Simulation summary

## HgNi (Pm$\bar{3}$m), in the AuNi lattice
r2SCAN results
density of states within about 0.2 eV of the Fermi level: 0.527 states/eV per atom
mean Fermi velocity: 6.301 10⁵ m/s
largest spin moment on one atom: 0.000 μB

## BaNi$_{3}$Zn$_{2}$ (P6/mmm)
r2SCAN results
density of states within about 0.2 eV of the Fermi level: 0.411 states/eV per atom
Drude plasma energy (mean over directions): 4.443 eV
Drude plasma energy (in the basal plane): 3.050 eV
Drude plasma energy (along c): 6.373 eV
resistivity times mean free path, ρλ (mean over directions): 15.09 10⁻¹⁶ Ω m²
resistivity times mean free path, ρλ (in the basal plane): 26.44 10⁻¹⁶ Ω m²

## ZrZnAl2 (P4/mmm)
HSE06 results
density of states within about 0.2 eV of the Fermi level: 0.197 states/eV per atom
mean Fermi velocity: 10.22 10⁵ m/s

## NiSnGe (F$\bar{4}$3m)
WC results
density of states within about 0.2 eV of the Fermi level: 0.388 states/eV per atom
mean Fermi velocity: 8.022 10⁵ m/s

## TiCoIrAl (Pmmm), in the TiCoNiAl lattice
HISS results
density of states within about 0.2 eV of the Fermi level: 0.167 states/eV per atom
spin polarisation near the Fermi level: 82.03 %
largest spin moment on one atom: 1.546 μB

## Ag$_{5}$Sn (R32)
HSE06 results
remark: doubtful: the k-mesh, or the interpolation on it, may be too coarse
density of states within about 0.2 eV of the Fermi level: 0.246 states/eV per atom

## IrPt$_{3}$ (Pm$\bar{3}$m)
r2SCAN+rVV10 results
density of states within about 0.2 eV of the Fermi level: 1.409 states/eV per atom
Drude plasma energy (mean over directions): 8.344 eV
resistivity times mean free path, ρλ (mean over directions): 4.136 10⁻¹⁶ Ω m²

## InGa$_{2}$Bi$_{3}$ (I$\bar{4}$m2)
SG4 results
density of states within about 0.2 eV of the Fermi level: 0.121 states/eV per atom